Calculated properties

tetragonal B5N4P [I-4], (100)-oriented surface, 6.0 Å slab by r2SCAN+D4 → calculated smallest direct gap 1.732 eV
monoclinic NaScAs2O7 [C2], neutral oxygen monovacancy (site 2 of 4), 33-atom host supercell, chemical potentials taken from the elemental phases by MACE-MPA-0 (machine-learned potential) → formation energy 2.26 eV
cubic Ni4AuIn [F-43m], neutral nickel-on-indium antisite defect, 24-atom host supercell, chemical potentials taken from the elemental phases by r2SCAN meta-GGA (remark: not the ground state; doubtful) → formation energy 1.16 eV
Ti7Fe4Co2 [C2/m] by GGA-PBEsol → density of states within about 0.4 eV of the Fermi level 1.222 states/eV per atom, spin polarisation near the Fermi level -12.73 %, largest spin moment on one atom 1.077 μB, energy of mixing from Ti7Co6 and Ti7Fe6 in the R-3m structure 15.24 meV/atom
tetragonal NbSiSb [P4/nmm], bismuth at the antimony position, substitution level 1/8 by r2SCAN meta-GGA → substitution energy 0.81 eV
Heusler TiCo2Al [Fm-3m], Re substituting for Ti, 1 in 8 by GGA-PBEsol → substitution energy 1.97 eV
hexagonal UHg2 [P6/mmm], (11-20)-oriented surface, 7.6 Å slab by MACE-MPA-0 (machine-learned potential) → surface energy 0.74 J/m2
monoclinic BaIrCu [C2/m], calcium at the barium position, substitution level 1/12 by HSE06 hybrid DFT → substitution energy -0.13 eV
trigonal In3Al3PSb5 [P3m1], neutral indium-on-antimony antisite defect (site 2 of 5), 36-atom host supercell, chemical potentials taken from the elemental phases by MS-B86bl (remark: doubtful) → formation energy 2.02 eV
tetragonal Ca2Au2Zn [P4/mbm], (100)-oriented surface, 11.0 Å slab by sX-LDA (remark: doubtful) → density of states within about 0.2 eV of the Fermi level 0.369 states/eV per atom
trigonal In2GaSe2S [P3m1], phosphorus at the selenium position (site 2 of 4), substitution level 1/16 by rVV10 (remark: doubtful) → substitution energy 1.65 eV
orthorhombic MgHf2In3 [Cmmm], (100)-oriented surface, 4.2 Å slab by r2SCAN meta-GGA → surface energy 1.49 J/m2
Mg4ZnSn3 [P4/mmm], (110) surface, 11.3 Å film by rev-vdW-DF2 (remark: doubtful: it includes the strain energy of another functional's geometry) → surface energy 0.57 J/m2
tetragonal Hf4CuAg3Ge8 [I-42m] by GGA-PBEsol → volume 17.0 Å³/atom
rhombohedral VSn2Se6 [R-3] by r2SCAN+D3(BJ) (remark: not the ground state; doubtful) → volume 24.2 Å³/atom
tetragonal potassium trifluoromanganate [I4/mcm], iron at the manganese position, substitution level 1/8 by r2SCAN meta-GGA → net spin moment of the cell 1 μB, largest spin moment on one atom 4.381 μB
Na2FeSe2 [Ibam], neutral Fe interstitial, 30-atom cell, from the pure elements by PET-OMat-S (machine-learned potential) (remark: not the ground state) → formation energy 1.73 eV
tetragonal Ru5Co4Ni [P4/m] by PBEsol+SOC → density of states within about 0.4 eV of the Fermi level 1.356 states/eV per atom, largest spin moment on one atom 0.742 μB, largest orbital moment on one atom, in size 0.028 μB
Hf2Zr2VSe10 [C2/m], sheet, 1 layer by r2SCAN+D3(BJ) → work function 5.89 eV
orthorhombic B5N4As [Imm2], cadmium at the boron position (next to 4 N), substitution level 1/25 by HSE06 hybrid DFT → density of states within about 0.4 eV of the Fermi level 0.031 states/eV per atom
ScZrS [P4/nmm] by GGA-PBEsol → volume 19.5 Å³/atom
ScPdIn2, film with its surfaces parallel to the (001) planes, about 11 Å thick, orientation given in the ordered crystal's axes, with aluminum in place of the outermost indium by optB88-vdW → work function 3.99 eV
tetragonal YGeS [P4/nmm] by mBEEF → density of states within about 0.2 eV of the Fermi level 0.338 states/eV per atom
monoclinic ZrSnSe4 [P21/m], 2D sheet, 1 layer thick by r2SCAN+rVV10 (remark: doubtful: it includes the strain energy of another functional's geometry) → formation energy -0.92 eV/atom